Calculated properties

Compound & Symmetry & expt. & Functional & Result \\
\hline
Sr2HfVO6 & #12 & - & r2SCAN+U & band-gap shift per unit pressure -5.6 meV/GPa; calculated ∂Eg/∂(ln V) 0.96 eV; d ln M/d ln V 0.48; bulk modulus under hydrostatic loading 173 GPa \\
BaYBSe4 & #11 & - & r2SCAN+rVV10 & band-gap shift per unit pressure -17.3 meV/GPa; calculated ∂Eg/∂(ln V) 0.80 eV; calculated change in the smallest direct energy gap per unit volumetric strain -0.13 eV; bulk modulus under hydrostatic loading 46.1 GPa \\
InSe3 & #1 & - & r2SCAN+rVV10 & band-gap shift per unit pressure -21.1 meV/GPa; calculated ∂Eg/∂(ln V) 0.39 eV; calculated change in the smallest direct energy gap per unit volumetric strain 0.14 eV; bulk modulus under hydrostatic loading 18.3 GPa \\
magnesium dititanate & #15 & MgTi2O5 (karrooite (pseudobrookite type), Cmcm): bulk modulus = 158 GPa (disordered cations, K' fixed at 4, high-pressure X-ray diffraction) & DFT-r2SCAN & band-gap shift per unit pressure 11.6 meV/GPa; calculated ∂Eg/∂(ln V) -2.05 eV; calculated change in the smallest direct energy gap per unit volumetric strain -2.26 eV; bulk modulus under hydrostatic loading 176 GPa \\
Ca2AuAs & #225 & - & DFT-r2SCAN & band-gap shift per unit pressure -22.1 meV/GPa; calculated ∂Eg/∂(ln V) 1.23 eV; calculated change in the smallest direct energy gap per unit volumetric strain -0.89 eV; bulk modulus under hydrostatic loading 55.6 GPa \\
K2Ga3 & #139 & - & DFT-r2SCAN & band-gap shift per unit pressure 13.2 meV/GPa; calculated ∂Eg/∂(ln V) -0.33 eV; calculated change in the smallest direct energy gap per unit volumetric strain -0.81 eV; bulk modulus under hydrostatic loading 25.2 GPa \\
Mg6CoMnO8 & #123 & - & r2SCAN+U & band-gap shift per unit pressure -20.1 meV/GPa; calculated ∂Eg/∂(ln V) 3.40 eV; d ln M/d ln V 0.12; bulk modulus under hydrostatic loading 169 GPa \\
Rb3ScAs2 & #72 & - & r2SCAN+rVV10 & band-gap shift per unit pressure 162 meV/GPa; calculated ∂Eg/∂(ln V) -2.98 eV; calculated change in the smallest direct energy gap per unit volumetric strain -2.98 eV; bulk modulus under hydrostatic loading 18.4 GPa \\